Calculated properties

[HSE06 hybrid DFT] hexagonal FrScSe₂ (space group P6₃/mmc, No. 194), Rb(Fr), 1 in every 8 substituted (remark: doubtful: it includes the strain energy of another functional's geometry): ΔE_sub = -0.2 eV
[GGA-PBEsol] tetragonal ordered Ti₂Ge₀.₅Si₀.₅ (space group P4/mcc, No. 124), (101) slab, 9.6 Å thin film: surface energy σ = 2.2 J/m²